Compound  Space group  Theory  Remark  ΔHf [eV per atom]
Al2CoRu  No. 123  GGA-PBEsol  -  -0.60
ordered AlP0.5As0.25Sb0.25  No. 160  r2SCAN+D3(BJ)  doubtful: it includes the strain energy of another functional's geometry  -0.50